DFT results

Within LAK on r²SCAN geometries, an O atom (bonded to 1 In, 2 Ga and 1 Zn; 3.85 Å from the defect) at interstitial H (charge +1; as a hydroxyl; nearest metals Ga at 2.4 Å, Ga at 2.4 Å, Ga at 2.7 Å, In at 3.1 Å and Ga at 3.1 Å) in amorphous In-Ga-Zn oxide (In:Ga:Zn = 1:4:1) (remark: such values missed their lab check; a learned potential made the glass) is found to have a ¹⁷O quadrupolar coupling constant C_Q of 1.84 MHz. Interstitial Ag in Ga3AlP4 (P-43m) (an ordered alloy, with the pure elements as reservoirs) was studied in rev-vdW-DF2 with HSE06 band edges (remark: a lower state may be missing; not checked against measurements), where its defect formation energy E^f for a mid-gap Fermi level equals 2.50 eV and its favored charge state for the Fermi level at the gap center equals 1 e. Substitutional Ru on the Ti site in tetragonal SrTiO<sub>3</sub> (total spin moment of 2 μB in the 0 charge state and 1 μB in the -1 charge state) was studied in HSE06 + one-dimensional multiphonon theory (remark: the carrier changes its orbital on the way; depends on the cell's size; may include a distortion of the host itself; from an extrapolated curve; other routes probably dominate; such values missed their lab check badly, and real capture can be far faster), where its σ<sub>p</sub> (direct multiphonon, 300 K, q = -1) equals 1.4e-20 cm², its σ<sub>p</sub> (direct multiphonon, 150 K, q = -1) equals 7.6e-21 cm², its σ<sub>p</sub> (direct multiphonon, 450 K, q = -1) equals 4.6e-20 cm², its hole trapping coefficient at 300 K via direct multiphonon emission, trap charge state -1 prior to capture equals 9.2e-14 cm³/s and its thermal activation energy of σ<sub>p</sub> near 300 K, hole capture by the defect in charge state -1 equals 0.06 eV. Ti_Al at the RuAl(110)/α-quartz SiO<sub>2</sub>(0001) coincidence interface with O-terminated SiO<sub>2</sub> (interfacial solute density of one atom per 1.26 nm², 10:6 surface cells in coincidence at 0°, SiO<sub>2</sub> side strained by 1.1% and -1%) was studied in PBEsol (remark: the same calculation in r2SCAN missed its lab check; an idealized interface, with no sites tried inside the SiO2; the partner has distorted; the interface was relaxed in a higher electronic state; the conductor would break within itself first; the fracture surfaces are metastable; the bare oxygen-rich face may have a lower form), where its Rice-Wang change in work of separation per solute atom, solute on the RuAl fracture surface (negative if embrittling) equals 0.47 eV. Substitutional Mn on the Ga site in wurtzite GaN (P6<sub>3</sub>mc, hexagonal) (charge +1, spin 3/2, about Cs symmetry, nucleus: Ga with 4 N at 1.93 to 2.00 Å, 3.2 Å from the atom with the most spin, mean of 2 alike) was studied in PBEsol on HSE06 geometries, where its ⁶⁹Ga nuclear quadrupole coupling eQV_zz/h equals 15.6 MHz and its Voronoi atomic spin population ρ equals 0.012 electrons. Within r²SCAN on HSE06 geometries, Mg on Al's site in theta-Al2O3 (C2/m) (charge +1, spin 1, on the Al site with 6 O at a mean 1.93 Å, about Cs symmetry, nucleus: Al with 4 O at 1.73 to 1.83 Å, 1.83 Å from the atom with the most spin, mean of 2 alike) is found to have a ²⁷Al C<sub>Q</sub> of 8.81 MHz and a Voronoi atomic spin population ρ of -0.005 electrons. Within ωB97M-V//ωB97X-D3(BJ), the gas-phase dissociation WO2(NEt2)2⁻ → WO(NEt2)2 + O⁻ (remark: not checked against measurements) is found to have an E<sub>diss</sub> at 0 K of 6.23 eV. Within r2SCAN, SiC (P6<sub>3</sub>mc, hexagonal) (wurtzite-type, stretched along [0001] with transverse and shear stresses relaxed to zero) is found to have a ΔV/V<sub>0</sub> at 15% tensile strain of 14.2 %, a ΔV/V<sub>0</sub> at 16.2% tensile strain of 15.5 % and a ΔV/V<sub>0</sub> at 17.5% tensile strain of 16.9 %.